First-principles data

Crystal; Symmetry; System; Theory; Result
BaCu2Te2; Pnma; -; r2SCAN; high-frequency dielectric constant ε_∞ (r2SCAN) 10.33
Ti3PtN; Pm-3m; -; r2SCAN; net magnetic moment μ 0.0 μB/atom
Si2H4Cl3; P1; -; PET-MAD, harmonic (on a structure that the potential relaxed and DFT didn't); "lowest zone-center optical phonon frequency (MLIP, imaginary shown as negative) 29 cm-1; highest zone-centre mode wavenumber from an ML force field neglecting LO/TO splitting 2358 cm-1; phonon ω_min over cell-doubling q (ML potential, < 0 if imaginary) 11 cm-1; highest phonon wavenumber calculated with a machine-learning force field 2358 cm-1"
PaBeGe; P63/mmc; -; PBEsol; enthalpy of formation -0.4 eV per atom
BaRhO3; P63/mmc; -; PBE; average volume per atom 15 Å^3/atom
Sr2CdO3; Pnma; -; r2SCAN; enthalpy of formation -2.3 eV per atom
Zr3Bi; Pm-3m; -; PBE; net magnetic moment μ 0.0 μB/atom
AgF3; C2/c; no spin; r2SCAN; average volume per atom 14 Å^3/atom